First-principles data

PBE gives $\mathrm{In_{Al}}$ in AgCuNiAl in F$\bar{4}$3m (site fraction 1/8) a density of electronic states g(E) within roughly 0.4 eV on either side of the Fermi level of 0.414 states/eV per atom.

PBEsol predicts that $\mathrm{O_{i}}$ (q = 0) in AlB2-type TiB$_2$ in P6/mmm (simulation box of 24 atoms) has a density of electronic states g(E) within roughly 0.4 eV on either side of the Fermi level of 0.182 states/eV per atom.

r2SCAN predicts that $\mathrm{Sn_{Ti}}$ in ordered Hf$_{1.5}$Ti$_{0.5}$N in Cc (site fraction 1/6) has a density of electronic states g(E) within roughly 0.4 eV on either side of the Fermi level of 0.460 states/eV per atom.

PBE gives $\mathrm{Ge_{Al}}$ (site 3 of 3) in CoAg$_2$Al$_3$ in P3m1 (site fraction 1/12) a density of electronic states g(E) within roughly 0.4 eV on either side of the Fermi level of 0.489 states/eV per atom, a spin polarisation in the vicinity of the Fermi level of -17.59 %, a total magnetic moment per cell of 2.041 μ_B and a maximum local spin moment of 0.530 μ_B.

r2SCAN predicts that Sr4PdPb in Pmn21 has a density of electronic states g(E) within roughly 0.4 eV on either side of the Fermi level of 0.521 states/eV per atom.

PBE predicts that a sheet of GeMoO3 (remark: doubtful) has a density of electronic states g(E) within roughly 0.4 eV on either side of the Fermi level of 0.456 states/eV per atom.

r2SCAN gives $\mathrm{B_{i}}$ (q = 0) in LaAu in Cmcm ((001)-oriented, in-plane biaxial strain of -0.5%, supercell size 24 atoms) a density of electronic states g(E) within roughly 0.4 eV on either side of the Fermi level of 0.752 states/eV per atom.

optB86b-vdW predicts that a neutral N interstitial in Pt in Fm-3m (27-atom cell) has a density of electronic states g(E) within roughly 0.4 eV on either side of the Fermi level of 1.264 states/eV per atom.

rev-vdW-DF2 predicts that WMo$_2$ in P$\bar{3}$m1 has a density of electronic states g(E) within roughly 0.4 eV on either side of the Fermi level of 0.606 states/eV per atom.

rVV10 gives NbW$_2$MoS$_8$ in P3m1 (remark: doubtful) a density of electronic states g(E) within roughly 0.4 eV on either side of the Fermi level of 0.188 states/eV per atom.

r2SCAN gives CoNi$_3$H$_4$ in Pm$\bar{3}$m a density of electronic states g(E) within roughly 0.4 eV on either side of the Fermi level of 0.551 states/eV per atom, a spin polarisation in the vicinity of the Fermi level of -20.82 % and a maximum local spin moment of 1.688 μ_B.

PBEsol gives $\mathrm{B_{C}}$ (3-fold site) in MoSiC$_2$ in R3m (site fraction 1/14) (remark: doubtful: the average over energy may be far from the value at the Fermi level itself, and can even change the other way) a density of electronic states g(E) within roughly 0.4 eV on either side of the Fermi level of 0.466 states/eV per atom.

r2SCAN predicts that Hf3ZrN4 in Imm2 has a density of electronic states g(E) within roughly 0.4 eV on either side of the Fermi level of 0.223 states/eV per atom.

PW91 gives $\mathrm{P_{N}}$ (site 2 of 3) in ordered Hf$_{0.25}$Ti$_{0.75}$N in Pmmm (doped with 12.5% phosphorus) a density of electronic states g(E) within roughly 0.4 eV on either side of the Fermi level of 0.414 states/eV per atom.

PBE gives $\mathrm{C_{i}}$ (q = 0) in Fe in I4/mmm (simulation box of 32 atoms) a density of electronic states g(E) within roughly 0.4 eV on either side of the Fermi level of 1.224 states/eV per atom, a spin polarisation in the vicinity of the Fermi level of 4.17 %, a total magnetic moment per cell of 3.24 μ_B and a maximum local spin moment of 1.786 μ_B.

PBEsol gives RuPd2NiSi8 in Cm a density of electronic states g(E) within roughly 0.4 eV on either side of the Fermi level of 0.243 states/eV per atom.